Computed values

Ti₂Pd₅ (C2/c) was studied in MEAM (force field), where its bulk modulus equals 176 GPa.